- RhYLa2O6 (P2_1/c), F at the O position, on the 4e position, fractional coordinates 0.15, 0.04, 0.26: r2SCAN with HSE06 band edges unpaired electrons (charge +1) 0.00, unpaired electrons (charge 0) 1, unpaired electrons (charge -1) 0.00
- tetragonal NbDyO4, interstitial Dy: r2SCAN with HSE06 band edges unpaired electrons outside 4f shells (charge +3) 0.00, unpaired electrons outside 4f shells (charge +2) 1, unpaired electrons outside 4f shells (charge +1) 2, unpaired electrons outside 4f shells (charge 0) 1, unpaired electrons outside 4f shells (charge -1) 0.00
- AlGa7P8 (F-43m), Al on the Ga site, 24g (0.0, 0.25, 0.25), in the defect's most favourable growth limit: r2SCAN with HSE06 band edges formation energy with Fermi level at valence band top (charge 0) 0.00 eV
- AlSc3O (110) (Pm-3m), terminated by a half layer of Sc over ScAlO: DFT (r2SCAN) tensile surface stress averaged over directions 1.5 N/m
- GeSi2O6 (C2/c), Si on the Ge site, growth conditions most conducive to defect formation: r2SCAN with HSE06 band edges (remark: Its formation energy is below zero at every Fermi level, so either the crystal takes up this defect in bulk, or a competing phase that would limit it isn't listed) formation energy with Fermi level in mid gap -0.36 eV
- chalcopyrite GaAlAs2 (I-42d), interstitial As, in the growth that favours it most: r2SCAN with HSE06 band edges formation energy with Fermi level in mid gap 3.27 eV
- Hg3MgTe4 (010) (Pmn2_1), terminated by Hg2Te2 over MgHgTe2: r2SCAN+rVV10 outer atoms move out from slab middle (Te) 0.25 Å, outer atoms move out from slab middle (Hg) -0.72 Å
- Ta6Mg3O11 (01-11) (P-3m1), terminated by Mg over Ta and, on the other side, terminated by Ta4O5 over Mg: DFT (r2SCAN) mean surface energy 1.82 J/m², mean tensile surface stress averaged over directions 0.7 N/m